silver, $\mathrm{V_{Ag}}$-mediated $\mathrm{Co_{Ag}}$ diffusion
functional: r²SCAN
3D migration barrier: 0.68 eV
energy of the highest-lying transition state in which the impurity atom moves: 0.68 eV
activation energy for diffusion: 1.54 eV
formation energy of a vacancy: 0.86 eV
vacancy–solute binding energy (positive values indicate attraction): 0.00 eV
experiment: Ag (Fm-3m): activation energy of diffusion = 60 kcal/mol (for Co)

ordered AgGa$_{0.5}$Al$_{0.5}$S$_2$ (I$\bar{4}$, tetragonal), (101) surface plane, terminated by S over Al, from the bulk band edges
functional: HSE06
E$_{vac}$ − E$_{CBM}$: 4.1 eV

YAG (Ia$\bar{3}$d, cubic), $\mathrm{V_{O}}$-mediated $\mathrm{N_{O}}$ diffusion, garnet, charge state +1
functional: HSE06
3D migration barrier: 1.33 eV
energy of the highest-lying transition state in which the impurity atom moves: 0.99 eV

Mg$_2$CrIr$_5$B$_2$ (P4/mbm, tetragonal), (001) surface plane, terminated by Mg$_{1.5}$B$_{1.5}$ (out of Mg$_2$CrB$_2$) over 5 Ir
functional: r²SCAN
workfunction: 3.7 eV

diamond-cubic Ge (Fd-3m), vacancy of Ge next to interstitial O
functional: r²SCAN
acceptor ionization energy (0/-): 0.14 eV
ε(-/2-) − E$_v$: 0.40 eV

Fe$_5$Al$_8$ (I$\bar{4}$3m, cubic), single phosphorus impurity atom
functional: r²SCAN
remark: it replaces Al
solution energy referenced to the solute chemical potential at saturation: 1.32 eV
relaxation volume ΔV$_{rel}$: -2.9 Å³ per solute atom

Bi2(CO3)3 (I213), (111) surface, ending in 3 O over 3 O and BiC3O3, from the bulk band edges
functional: r²SCAN
E$_{vac}$ − E$_{CBM}$: 3.2 eV

Cd2AsCl2 (P21/c), Cd vacancy, site 4e at 0.44 0.59 0.24, in the growth that favours it most
functional: r2SCAN+rVV10 with HSE06 band edges
remark: further charges may be stable
defect formation energy with E$_F$ halfway between the VBM and CBM: 0.82 eV